{"compound": "platinum", "space_group": "#225", "system": "S(i), under 1 bar each of H2S and H2, if no compound forms", "method": "PBEsol on rescaled r²SCAN geometries", "remark": "not checked against measurements; run without spin, though r2SCAN would give the crystal moments; the small cell strains the interstitial, raising its energy", "log10 of the sulfur solubility (atoms per host atom) at 100 °C": -41.7, "log10 of the sulfur solubility (atoms per host atom) at 400 °C": -24.3, "log10 of the sulfur solubility (atoms per host atom) at 800 °C": -16.1}